hydroxylated α-Al₂O₃(0001) termination with 15.3 μ-OH/nm², C atom (in a molecule with no bond to the surface; bonded to 3 H and Si; one of 3 alike) of intact adsorbed SiMe3(NMe2), coverage = 0.73/nm2 by r2SCAN ΔSCF on r2SCAN+rVV10 geometries (remark: not checked against measurements) => C 1s core-level shift relative to C bonded to 3 H and one Si in gas-phase SiMe3(NMe2) -0.80 eV, initial-state shift ΔE_init(C 1s) relative to C bonded to 3 H and Si in a free Me3SiNMe2 molecule 0.07 eV, screening part of the carbon 1s core-level shift measured from C with 3 H and one Si as bonded neighbours in SiMe3(NMe2) vapour -0.87 eV
clean (111) facet of bixbyite-structured Y₂O₃, C atom (in C5H7O2; bonded to 3 H and C; one of 2 alike) of reacted acetylacetone (enol) (split into C5H7O2 (on Y) and H (on O)), coverage = 0.52/nm2 by HSE06 ΔSCF on r2SCAN+rVV10 geometries (remark: not checked against measurements; other products may be lower) => C 1s binding energy shift referenced to gas-phase 2,4-pentanedione (C bonded to 3 H and C), mean over 2 such atoms -0.63 eV
amorphous Si₂N₂O surface bearing 1.7 NH₂, 3.4 OH and 3.4 NH nm⁻², C atom (bonded to 3 F and C; one of 2 alike) of intact adsorbed hexafluoroacetylacetone (enol), coverage = 0.85/nm2 by HSE06 ΔSCF on r2SCAN+rVV10 geometries (remark: not checked against measurements; one small patch, and a learned potential made the glass; the surface is metastable, as it has a lower form; at best metastable, as a reacted form is lower) => C 1s binding energy shift referenced to gas-phase 1,1,1,5,5,5-hexafluoro-2,4-pentanedione (C bonded to 3 F and C), mean over 2 such atoms -1.56 eV
bare anatase TiO2(101), C atom (bonded to 3 H and C) of intact adsorbed EtSH, coverage 0.86 per nm² by PBEsol ΔSCF on r2SCAN+rVV10 geometries (remark: not checked against measurements) => binding-energy shift of the C 1s photoelectron peak relative to C attached to 3 H and one C in gaseous ethanethiol -0.56 eV
Cl–Si(100)(2×1) with one Si–Cl bond per dimer atom, C atom (in C6H18AlN3; bonded to 3 H and N; C-N 1.44 Å; one of 4 alike) of reacted Al(NMe2)3 (turned into C6H18AlClN3 (with Cl from the slab, on Si)), coverage = 0.85/nm2 by PBEsol ΔSCF on r2SCAN+rVV10 geometries (remark: not checked against measurements; other products may be lower) => C 1s CLS (reference: C bonded to 3 H and N in gas-phase Al(N(CH3)2)3) -1.04 eV
silanol-terminated SiO₂ (α-cristobalite, (101) face) with 4.9 single ≡Si–OH sites per nm², C atom (in C9H27N3Sn; bonded to 3 H and N; one of 6 alike) of reacted Sn(iPr)(NMe2)3 (turned into C9H27N3Sn (with H2 from the slab, on O)), coverage = 0.61/nm2 by PBEsol ΔSCF on r2SCAN+rVV10 geometries (remark: not checked against measurements; other products may be lower) => core-level C 1s binding-energy shift (relative to C bonded to 3 H and N in gaseous Sn(iPr)(NMe2)3) 0.92 eV
AlN(0001), with three F for every four top Al atoms, C atom (bonded to 3 H and Al) of intact adsorbed AlMe2Cl, coverage 1.00 per nm² by PBEsol ΔSCF on r2SCAN+rVV10 geometries (remark: not checked against measurements; the slab has an unscreened polarization field; at best metastable, as a reacted form is lower; a bond of the surface opens) => C 1s core-level shift (CLS) referenced to C coordinated by 3 H and Al in the free AlMe2Cl molecule -0.31 eV
bare Pnma-NiSi(010) (shortest cell edge along b), C atom (in C2H6Pt; bonded to 3 H and Pt, and to Ni of the surface) of reacted Pt(MeCp)Me3 (split into C2H6Pt (on Ni and Si), C6H7 (on Ni and Si) and CH3 (on Si)), coverage = 0.89/nm2 by PBEsol ΔSCF on r2SCAN+rVV10 geometries (remark: not checked against measurements; the thin slab distorts; the surface is metastable, as it has a lower form; other products may be lower) => C 1s binding energy plus the adsorbate-free surface's work function, minus the 1s binding energy of C bonded to 3 H and Pt in gas-phase Pt(MeCp)Me3 -1.13 eV
(0001)-oriented hexagonal La₂O₃ with a hydroxylated surface carrying 10.0 OH sites per nm², C atom (bonded to 3 H and C; one of 2 alike) of intact adsorbed acetylacetone (enol), coverage = 0.83/nm2 by HSE06 ΔSCF on r2SCAN+rVV10 geometries (remark: not checked against measurements; one of several forms of this termination; the surface is metastable, as it has a lower form; at best metastable, as a reacted form is lower; a bond of the surface opens; a little less sure, as it converged slowly) => C 1s binding energy shift referenced to gas-phase 2,4-pentanedione (C bonded to 3 H and C), mean over 2 such atoms -2.42 eV
amorphous HfO₂ bearing 6.7 fluorine atoms per square nanometer, C atom (bonded to 3 H and C; one of 2 alike) of intact adsorbed ZnEt2, coverage = 0.84/nm2 by HSE06 ΔSCF on r2SCAN+rVV10 geometries (remark: not checked against measurements; one small patch, and a learned potential made the glass; the surface is metastable, as it has a lower form; a bond of the surface opens) => shift in C 1s core-electron binding energy from that of C bonded to 3 H and C in gas-phase ZnEt2 -0.39 eV
bare (110)-oriented tungsten surface, C atom (in C5H13O2Si; bonded to 2 H, C and Si) of reacted Si(nPr)(OMe)3 (split into C5H13O2Si (on W) and CH3O (on W)), coverage = 0.67/nm2 by RPBE ΔSCF on r2SCAN+rVV10 geometries (remark: not checked against measurements; other products may be lower) => core-level C 1s binding-energy shift (relative to C bonded to 2 H, C and Si in gaseous Si(nPr)(OMe)3, after adding the adsorbate-free surface's work function) -0.77 eV
bare (0001)-oriented ruthenium surface, C atom (bonded to 2 H and 2 C; one of 2 alike) of intact adsorbed (benzene)(1,3-cyclohexadiene)ruthenium, coverage = 0.99/nm2 by RPBE ΔSCF on r2SCAN+rVV10 geometries (remark: not checked against measurements; partly dissociated, with a bond stretched by over 18%; the hole is probably overscreened in this small cell; a charge-transfer final state, so the main line may lie higher) => core-level C 1s binding-energy shift (relative to C bonded to 2 H and 2 C in gaseous Ru(C6H6)(chd), after adding the adsorbate-free surface's work function) 0.14 eV